## scandium trialuminide (Pm-3m), Ni replacing Sc, chemical potentials bounded by the elemental phases or spontaneous vacancy formation, competing compounds not considered
RPBE on r²SCAN geometries results
remark: not checked against measurements
Ni impurity formation energy in the Al-rich limit, referenced to bulk Ni: -0.07 eV
Ni impurity formation energy in the Sc-rich limit, referenced to bulk Ni: 1.67 eV

## an extra Ga atom in amorphous Si4O5N2, charge +1, Fermi level at mid-gap, mean over cells' lowest sites
DFT-r2SCAN results
remark: not checked against measurements; a learned potential made the glass
dissolution energy relative to bulk Ga: 0.89 eV
formation energy with μ_Ga set to the energy of an isolated Ga atom: -1.95 eV

## added Cu atom in a-W₃₆Si₁₄N₅₀, relaxation started from the biggest holes in the network, averaged over sites
PBEsol on r²SCAN geometries results
remark: not checked against measurements; a learned potential made the glass; the glass settled further at some sites
dissolution energy relative to bulk Cu: 0.36 eV

## densified glassy SiO₂, one Ne atom, at one cell's lowest site, centred 3.02 Å from the nearest atom of the undisturbed glass, closest contacts Ne to O 3.03 Å and Ne to O 3.03 Å
r²SCAN on r²SCAN+rVV10 geometries results
remark: not checked against measurements; the glass is a bond-switching model
solution energy E_sol (gas-phase reference, negative = bound): -0.06 eV